optB88-vdW//rev-vdW-DF2 predicts that the reaction CH3O* → HCHO* + H* on Si-terminated NiSi2(111) (remark: the same calculation in rev-vdW-DF2 missed its lab check; the barrier may be too low, as DFT didn't follow the whole path) has an activation barrier from the adsorbed reactant of 1.82 eV. RPBE//rev-vdW-DF2 gives CHCCHCC/IrAl(110) with mixed Al/Ir termination (remark: the same calculation in rev-vdW-DF2 missed its lab check) a formation energy (against CH4(g) and H2(g)) of 8.54 eV. transition-state theory on ωB97M-V//r2SCAN+rVV10 predicts that the reaction SiMe3(NMe2) → SiMe3* + NMe2* (SiMe3(NMe2) = (dimethylamino)trimethylsilane) on amorphous Ta2O5 with 4.7 OH per nm² (1.27 nm² cell, gas at 10 Pa) (remark: r2SCAN+rVV10 missed its lab check on sticking probabilities; one patch of a glass that a learned potential made; the slab has a lower form; with estimated vibrations) has a log10 of the rate constant of the reaction from the adsorbed state in s⁻¹ (250 °C) of 5.1. DFT (r2SCAN) gives an O atom (bonded to 2 In, 1 Ga and 1 Zn; to 1 In, 1 Ga and 1 Zn without the defect; 3.63 Å from the defect) at an O vacancy holding one H (charge +1; as H on metal; the missing O was bonded to 1 In, 2 Ga and 1 Zn; nearest metals Ga at 2.0 Å, Ga at 2.2 Å, Zn at 2.2 Å, In at 2.6 Å and Ga at 2.9 Å) in amorphous 2:3:1 indium-gallium-zinc oxide (remark: not checked against measurements; a learned potential made the glass; includes a lasting rearrangement of the glass; without the cell's charged background, about 0.2 eV higher per unit of positive charge; with the core hole its sign may differ) an initial-state O 1s binding-energy shift (relative to its element's mean in the defect-free film) of -0.02 eV and an initial-state O 1s binding-energy shift (relative to the same atom without the defect) of -0.01 eV. DD-PBE0 on HSE06 geometries gives C on O's site next to F on O's site in monoclinic HfO2 in P21/c (charge 0, spin 1/2, on the O site with 4 Hf at a mean 2.20 Å and the O site with 3 Hf at a mean 2.08 Å, about C1 symmetry, nucleus: C with 4 Hf at 2.18 to 2.24 Å, part of the defect and with the most spin) (remark: this charge is never the stable one) an isotropic ¹³C hyperfine coupling a of 19.9 MHz, an axial ¹³C hyperfine coupling b (A∥ = a + 2b) of 57.8 MHz and a net spin on the atom (in its Voronoi cell) of 0.679 electrons. hybrid DFT (HSE06) gives interstitial H in amorphous In-Ga-Zn oxide (In:Ga:Zn = 3:1:1) (remark: a learned potential made the glass; probably too shallow; leaves out levels buried in the valence band) a standard deviation over sites of the filled Kohn-Sham level of H (charge -1) of 0.18 eV. ωB97M(2)//PBE0-D3(BJ) gives the gas-phase reaction Sn(iPr-amd)2 → Sn(iPr-amd) + iPr-amd (iPr-amd: N,N'-diisopropylacetamidinato) (remark: not checked against measurements) a bond dissociation enthalpy at 298 K of 312.1 kJ/mol. DLPNO-CCSD(T)/CBS//B3LYP-D4 plus ωB97M-V/SMD solvation predicts that the aqueous cleavage of the Ga-P bond of Ga(OH)2(H2O)-PH2 (a cluster model of GaP) by water (1 further explicit water, in pure water, hydrolysis) (remark: this method missed its lab check; the change with temperature is unreliable; the metal has fewer neighbors than in many solids, so may react far more easily than its film; the metal may hold too few waters; ωB97M-V's barriers on metals are below measured ones) has a log10 of the Eyring rate per bond in s⁻¹ (80 °C, in pure water) of -0.4 and a log10 of the Eyring rate per bond in s⁻¹ (160 °C, in pure water) of 0.6. rev-vdW-DF2//r2SCAN+rVV10 predicts that the reaction Hf* + 4 F* + 4 SiBr4(g) → Hf vacancy + HfBr4(g) + 4 SiFBr3(g) at a top Hf atom (originally bonded to 6 F) on (100) surface of HfF4 (lateral cell area of 1.52 nm²) (remark: r2SCAN+rVV10 missed its lab check on which materials etch) has an overall reaction energy per atom removed of 1.64 eV. r2SCAN-D4 on a saddle from the learned potential OrbMol-v2 predicts that the gas-phase ligand exchange TiI4 + Al(CH3)3 → Ti(CH3)I3 + Al(CH3)2I (remark: not checked against measurements; DFT didn't confirm this saddle) has a transition-state electronic energy relative to the separated reactants (singlet path, step 2 of 2) of -25.3 kJ/mol. r2SCAN+rVV10 predicts that wz-GaN ((0001)-oriented film, -3% biaxial strain) (remark: this method missed its lab check) has an optical permittivity perpendicular to c of 5.17 and an optical permittivity along c of 5.59. DFT (PBEsol) gives the band of the C-C stretch of CH bonded to two C (mixed with the skeletal bend at CH bonded to two C; bend of CH bonded to two C; the 4th highest in wavenumber of 4 such; one mode per cell) at the reacting site after the step O-H* + SiPh(OMe)3 → O-SiPh(OMe)2* + MeOH on amorphous SiO2 with 4.1 OH/nm² (lateral cell size 1.5 nm²) (remark: such values missed their lab check in r2SCAN+rVV10; one small patch, and a learned potential made the glass; the product may have lower forms) a harmonic wavenumber of 1028 cm-1. scalar-relativistic MP2 gives an isolated pair of neutral Zn and W atoms (lowest electronic state found, relative to the separate atoms) (remark: not checked against measurements; lacks spin-orbit coupling, which matters here) an interaction energy (1.8 Å apart) of 4.951 eV, an interaction energy (2 Å apart) of 1.563 eV, an interaction energy (2.2 Å apart) of 0.068 eV and an interaction energy (2.4 Å apart) of -0.482 eV. DFT (r2SCAN) predicts that an O atom (bonded to 1 In, 1 Ga and 1 Zn; 3.65 Å from the defect) at an O vacancy holding one H (charge +1; as H on metal; the missing O was bonded to 2 Ga and 2 Zn; nearest metals Zn at 1.7 Å, Ga at 1.7 Å, Ga at 2.3 Å, Zn at 2.6 Å and Zn at 3.6 Å) in non-crystalline InGaZnO4 (remark: such values missed their lab check; a learned potential made the glass) has a quadrupole coupling C_Q of ¹⁷O of 4.90 MHz and a field-gradient asymmetry η of 0.47. B3LYP-D4/C-PCM with no outer waters gives [Hg(C2H3O2)(H2O)3]+ (solvent: water) (roughly trigonal bipyramidal, singlet, ligand bound by 2 carboxyl O; ligand, in any protonation state: acetate) a shortest bond length from Hg to the ligand's carboxyl O of 2.142 Å, a longest bond length from Hg to the ligand's carboxyl O of 2.787 Å, a shortest bond length from Hg to water of 2.318 Å and a longest bond length from Hg to water of 2.399 Å. PBEsol ΔSCF on r2SCAN+rVV10 geometries predicts that a C atom (in C2H5O2; bonded to H, 2 O and C) of reacted acetic acid (turned into C2H5O2 (with H from the slab, on Si)) on hydrogen-passivated Si(110) surface with one H per outermost Si atom (coverage = 0.80/nm2) (remark: not checked against measurements; other products may be lower) has a core-level C 1s binding-energy shift (relative to C bonded to 2 O and C in gaseous AcOH) of -2.62 eV. LC-ωPBE gives a near-interface N dangling bond back-bonded to three Ga for SiO2 on polar GaN faces (0.8 Å into the GaN from interface 2, the N face, (000-1), of GaN against SiO2, total charge 0, reaction: N• + H2 → N-H + H) (remark: one path at one site in one model; the reactants have a lower arrangement; not checked against measurements) a forward barrier of 0.12 eV and a reaction energy (final less initial state) of -0.83 eV. DFT-LDA gives layered hexagonal GaN alloyed with Zn and Mo (12.5% and 4.17% of the cation sublattice, respectively), flat layers imposed (zero pressure, one Ga40Zn6Mo2N48 SQS) (remark: not checked against measurements) an energy relative to the wurtzite phase of 358.8 meV per formula unit. DLPNO-CCSD(T)/CBS//B3LYP-D4 plus ωB97M-V/SMD solvation predicts that the aqueous cleavage of the Si-N bond of Si(OH)2F-NHSiH3 (a cluster model of silicon nitride) by water (3 further explicit waters, in pure water, associative path) (remark: this method missed its lab check; the change with temperature is unreliable; ωB97M-V's Si-N barriers are far below those from measured etch rates) has a log10 of the Eyring rate per bond in s⁻¹ (80 °C, in pure water) of 0.9 and a log10 of the Eyring rate per bond in s⁻¹ (160 °C, in pure water) of 1.3. DD-PBE0 gives nitrogen substituting for oxygen in amorphous indium gallium oxide with In:Ga = 1:1 (site: O, original coordination: 2 Ga (1.98, 2.04 Å) + 2 In (2.16, 2.54 Å), Fermi level: CBM, reference states: ½N2 and ½O2) (remark: a learned potential made the glass; not checked against measurements, and a related check on crystals missed; one site in one model) a formation energy (charge +1) of 5.65 eV and a formation energy (charge -1) of 3.22 eV. r2SCAN+rVV10//rev-vdW-DF2 gives the reaction Ru(CH3)Cp(CO)2(g) + (CH3)3CNH2(g) → Ru(s) + 9/2 C2H4(g) + HCN(g) + 2 CO(g) (remark: this method missed its lab check, putting depositions too far uphill) an electronic reaction energy of 6.77 eV, a reaction free energy with each gas at 1 bar (200 °C) of 2.16 eV, a reaction free energy with each gas at 1 bar (300 °C) of 1.30 eV and a reaction free energy with each gas at 1 bar (400 °C) of 0.46 eV. r2SCAN+rVV10 predicts that individual Re atom on free-standing graphene with a pore-6 defect (six atoms of one ring removed) and 6 O substitutionals on the rim sites (adsorption configuration, supercell of 66 atoms excluding the adatom) has a work function (on the atom's side) of 3.99 eV. HISS gives near-interfacial V_O defect containing 2 added F atoms, a-Al2O3 on a-InGaZnO4 (1.2 Å from interface 1 on the amorphous Al2O3 side) (remark: one site in one model; includes a wider rearrangement of the stack; a lower structure may be missing; not checked against measurements) a passivation reaction energy (negative if exothermic) exchanging atoms with F2 molecules (Fermi level at mid-gap of amorphous InGaZnO4) of -4.50 eV and a passivation reaction energy (negative if exothermic) from 2 HF, releasing H2 (Fermi level at mid-gap of amorphous InGaZnO4) of 1.58 eV. LAK on r2SCAN geometries gives an In atom (neighbours O at 2.12, 2.14, 2.16 and 2.20 Å; nearest metal Zn at 2.88 Å; 2.07 Å from the defect) with the most spin in its sphere at an O vacancy (charge +1; the missing O was bonded to 1 In and 2 Zn; nearest metals Zn at 1.8 Å, In at 2.1 Å, Zn at 2.5 Å, In at 3.5 Å and In at 3.5 Å) in amorphous In-Zn oxide (In:Zn = 2:1) (remark: not checked against measurements; a learned potential made the glass; the isotropic part lacks core polarization; this form is never the stable one in HSE06) an isotropic ¹¹⁵In hyperfine coupling of 2283 MHz, a principal ¹¹⁵In hyperfine value (smallest in size) of 2186 MHz, a principal ¹¹⁵In hyperfine value (middle in size) of 2190 MHz and a principal ¹¹⁵In hyperfine value (largest in size) of 2472 MHz.